First-principles data

## m-HfO<sub>2</sub>, Ti replacing Hf complexed with Zr replacing Hf, charge -2, spin 1, about C1 symmetry, nucleus: Ti with 7 O at 2.14 to 2.34 Å, part of the defect and with the most spin
HSE06 results
remark: transition-metal guests' couplings missed their lab check; the orbital term is left out, and may be large
⁴⁷Ti anisotropic hyperfine coupling b (A∥ = a + 2b): -3.02 MHz

## 4H-SiC, S replacing C complexed with Ti replacing Si, 4H polytype, charge 0, spin 1, on the quasi-cubic site of C and the quasi-cubic site of Si, about C3v symmetry, nucleus: Ti with 4 C at 2.05 to 2.50 Å and 1 S at 2.31 Å, part of the defect and with the most spin
r2SCAN on HSE06 geometries results
remark: transition-metal guests' couplings missed their lab check; the orbital term is left out, and may be large; in a test radical the isotropic part was over 25% off the all-electron value
⁴⁷Ti anisotropic hyperfine coupling b (A∥ = a + 2b): -4.16 MHz

## MgO, Ti replacing Mg complexed with an interstitial H atom, charge -1, spin 1, about C3v symmetry, nucleus: Ti with 1 H at 1.69 Å and 6 O at 2.23 to 2.25 Å, part of the defect and with the most spin
HSE06 results
remark: transition-metal guests' couplings missed their lab check; the orbital term is left out, and may be large
⁴⁷Ti anisotropic hyperfine coupling b (A∥ = a + 2b): 4.16 MHz

## AlN, Ti replacing Al complexed with Zr replacing Al, charge 0, spin 1, about Cs symmetry, nucleus: Ti with 4 N at 1.99 to 2.10 Å, part of the defect and with the most spin
PBEsol on HSE06 geometries results
remark: transition-metal guests' couplings missed their lab check; the ground state is unsure; the orbital term is left out, and may be large
⁴⁷Ti anisotropic hyperfine coupling b (A∥ = a + 2b): -3.68 MHz

## HfZrO<sub>4</sub> (space group Pc), C replacing O complexed with Ti replacing Hf, polar orthorhombic phase, Hf and Zr in alternate (001) planes, charge +1, spin 1/2, on the O site with 2 Hf and 1 Zr at a mean 2.11 Å, about C1 symmetry, nucleus: Ti with 6 O at 1.96 to 2.33 Å and 1 C at 2.02 Å, part of the defect, 2.02 Å from the atom with the most spin
r2SCAN on HSE06 geometries results
remark: transition-metal guests' couplings missed their lab check; this charge is never the stable one; the orbital term is left out, and may be large; in a test radical the isotropic part was over 25% off the all-electron value
⁴⁷Ti anisotropic hyperfine coupling b (A∥ = a + 2b): 0.28 MHz

## anatase (TiO<sub>2</sub>), N replacing O complexed with N replacing O, charge +1, spin 1/2, about Cs symmetry, nucleus: Ti with 5 O at 1.93 to 2.01 Å and 1 N at 2.05 Å, 2.05 Å from the atom with the most spin
DD-PBE0 on HSE06 geometries results
remark: hardly checked against measurements for such a metal; this charge is never the stable one; the orbital term is left out, and may be large
⁴⁷Ti anisotropic hyperfine coupling b (A∥ = a + 2b): 2.79 MHz